| crystal | space group | case | method | remark | result |
|---|---|---|---|---|---|
| orthorhombic RuB2 | - | (100) slab, 14.2-Å-thick slab | PBEsol | - | surface energy 2.9 J/m² |
| Cd2HgSeTe2 | P3m1, #156 | - | Stillinger-Weber (force field) | - | volume 32 Å³ per atom |
| TlBiSeTe | R3m | neutral Bi vacancy, 28-atom cell, from the pure elements | PBEsol | doubtful: it includes the strain energy of another functional's geometry | defect formation energy 2.2 eV |
| CdAs | Pbca, #61 | (010) slab, 11.7-Å-thick slab | PBEsol | - | electron affinity 4.2 eV |